DFT results

We ran transition-state theory with Eckart tunneling on ωB97M-V//ωB97X-D3(BJ) on the gas-phase abstraction Ta((CH3)3CN)(N(CH3)2)3 + CH3 → Ta(CH3C(CH2)(CH3)N)(N(CH3)2)3 + CH4 (remark: not checked against measurements) and found that its log₁₀[k_∞(100 °C)/(cm³ molec⁻¹ s⁻¹)] is -19.5, its log₁₀[k_∞(200 °C)/(cm³ molec⁻¹ s⁻¹)] is -18.3, its log₁₀[k_∞(300 °C)/(cm³ molec⁻¹ s⁻¹)] is -17.4 and its log₁₀[k_∞(400 °C)/(cm³ molec⁻¹ s⁻¹)] is -16.7. We ran HISS on the F dopant at the O site of amorphous In-Ga-O with cation ratio In:Ga = 1:2 (O site originally coordinated by three Ga atoms at 1.88, 1.91 and 1.95 Å) (remark: a learned potential made the glass; not checked against measurements; one site in one model) and found that its Fermi level, counted upwards from the conduction band minimum, at which the ion takes two electrons and parts into a neutral O vacancy and a distant ion (charge +1) is 0.47 eV.